Simulation summary

r2SCAN+SOC run on AgAuF₆Pd (No. 102) (remark: The undoped crystal's own electrons and holes change the coefficient by 10 μV/K or more up to 10¹⁸ per cm³ at 300 K, up to 10²⁰ at 600 K and up to 10²¹ at 900 K, and the second set's often at heavier doping and lower temperature too. Those values, of which some even have their sign reversed, hang on the gap, and on giving electrons and holes the same relaxation time. r2SCAN usually makes a gap too narrow. HSE06 gives these bands a gap of 1.04 eV; The holes are so heavy that they may hop rather than move in bands, which the calculation assumes) finished: Seebeck coefficient at zero doping and 300 K with 1/τ(E) ∝ DOS(E) = -768 μV/K, Seebeck coefficient at zero doping and 600 K with 1/τ(E) ∝ DOS(E) = -426 μV/K, Seebeck coefficient at zero doping and 900 K with 1/τ(E) ∝ DOS(E) = -302 μV/K
r2SCAN+SOC run on Ga3AlSb4 (P-43m) (remark: The undoped crystal's own electrons and holes change the coefficient by 10 μV/K or more up to 10¹⁸ per cm³ at 600 K and up to 10¹⁹ at 900 K, and the second set's often at heavier doping and lower temperature too. Those values, of which some even have their sign reversed, hang on the gap, and on giving electrons and holes the same relaxation time. r2SCAN usually makes a gap too narrow. HSE06 gives these bands a gap of 0.83 eV) finished: Seebeck coefficient at zero doping and 300 K with 1/τ(E) ∝ DOS(E) = -450 μV/K, Seebeck coefficient at zero doping and 600 K with 1/τ(E) ∝ DOS(E) = -255 μV/K, Seebeck coefficient at zero doping and 900 K with 1/τ(E) ∝ DOS(E) = -177 μV/K
HSE06+SOC run on CuPt-ordered In2AsP (R3m) finished: Seebeck coefficient at zero doping and 600 K with 1/τ(E) ∝ DOS(E) = -616 μV/K, Seebeck coefficient at zero doping and 900 K with 1/τ(E) ∝ DOS(E) = -401 μV/K
r2SCAN+SOC run on As₃LaMg₃ (No. 194) (remark: The undoped crystal's own electrons and holes change the coefficient by 10 μV/K or more up to 10¹⁸ per cm³ at 900 K, and the second set's often at heavier doping and lower temperature too. Those values hang on the gap, and on giving electrons and holes the same relaxation time. r2SCAN usually makes a gap too narrow. HSE06 gives these bands a gap of 1.20 eV) finished: Seebeck coefficient at zero doping and 600 K with 1/τ(E) ∝ DOS(E) = -446 μV/K, Seebeck coefficient at zero doping and 900 K with 1/τ(E) ∝ DOS(E) = -402 μV/K
HSE06+SOC run on BaBiNa (No. 189) finished: Seebeck coefficient at zero doping and 300 K with 1/τ(E) ∝ DOS(E) = -761 μV/K, Seebeck coefficient at zero doping and 600 K with 1/τ(E) ∝ DOS(E) = -403 μV/K, Seebeck coefficient at zero doping and 900 K with 1/τ(E) ∝ DOS(E) = -267 μV/K
HSE06+SOC run on covellite CuS (No. 194) finished: Seebeck coefficient at zero doping and 300 K with 1/τ(E) ∝ DOS(E) = -3 μV/K, Seebeck coefficient at zero doping and 600 K with 1/τ(E) ∝ DOS(E) = -4 μV/K, Seebeck coefficient at zero doping and 900 K with 1/τ(E) ∝ DOS(E) = -4 μV/K
r2SCAN+SOC run on CuAlTeSe (Cc) finished: Seebeck coefficient at zero doping and 900 K with 1/τ(E) ∝ DOS(E) = -812 μV/K
HSE06+SOC run on Ag₂Se₃Si (No. 14) finished: Seebeck coefficient at zero doping and 900 K with 1/τ(E) ∝ DOS(E) = -904 μV/K
HSE06+SOC run on chalcopyrite AgGaTe₂ finished: Seebeck coefficient at zero doping and 600 K with 1/τ(E) ∝ DOS(E) = -875 μV/K, Seebeck coefficient at zero doping and 900 K with 1/τ(E) ∝ DOS(E) = -590 μV/K
r2SCAN+SOC run on BeHg₄Se₅ (No. 82) (remark: The undoped crystal's own electrons and holes change the coefficient by 10 μV/K or more up to 10¹⁹ per cm³ at 300 K, up to 10¹⁹ at 600 K and up to 10²⁰ at 900 K, and the second set's often at heavier doping and lower temperature too. Those values, of which some even have their sign reversed, hang on the gap, and on giving electrons and holes the same relaxation time. r2SCAN usually makes a gap too narrow. HSE06 gives these bands a gap of 0.50 eV) finished: Seebeck coefficient at zero doping and 300 K with 1/τ(E) ∝ DOS(E) = -75 μV/K, Seebeck coefficient at zero doping and 600 K with 1/τ(E) ∝ DOS(E) = -37 μV/K, Seebeck coefficient at zero doping and 900 K with 1/τ(E) ∝ DOS(E) = -31 μV/K
r2SCAN+SOC run on K4BeP2 (R-3m) finished: Seebeck coefficient at zero doping and 900 K with 1/τ(E) ∝ DOS(E) = -832 μV/K
HSE06+SOC run on CuHfKS₃ (No. 63) finished: Seebeck coefficient at zero doping and 900 K with 1/τ(E) ∝ DOS(E) = 339 μV/K
HSE06+SOC run on Y2ScIn3Te6 (C2/m) finished: Seebeck coefficient at zero doping and 300 K with 1/τ(E) ∝ DOS(E) = 73 μV/K, Seebeck coefficient at zero doping and 600 K with 1/τ(E) ∝ DOS(E) = 69 μV/K, Seebeck coefficient at zero doping and 900 K with 1/τ(E) ∝ DOS(E) = 65 μV/K
r2SCAN+SOC run on GeIn₂S₄ (No. 12) (remark: The undoped crystal's own electrons and holes change the coefficient by 10 μV/K or more up to 10¹⁹ per cm³ at 900 K, and the second set's often at heavier doping and lower temperature too. Those values hang on the gap, and on giving electrons and holes the same relaxation time. r2SCAN usually makes a gap too narrow. HSE06 gives these bands a gap of 1.15 eV) finished: Seebeck coefficient at zero doping and 600 K with 1/τ(E) ∝ DOS(E) = -426 μV/K, Seebeck coefficient at zero doping and 900 K with 1/τ(E) ∝ DOS(E) = -266 μV/K
r2SCAN+SOC run on K₄P₂PdS₈ (No. 2) finished: Seebeck coefficient at zero doping and 900 K with 1/τ(E) ∝ DOS(E) = -574 μV/K
HSE06+SOC run on PtSnTe (No. 29) finished: Seebeck coefficient at zero doping and 300 K with 1/τ(E) ∝ DOS(E) = -15 μV/K, Seebeck coefficient at zero doping and 600 K with 1/τ(E) ∝ DOS(E) = -73 μV/K, Seebeck coefficient at zero doping and 900 K with 1/τ(E) ∝ DOS(E) = -84 μV/K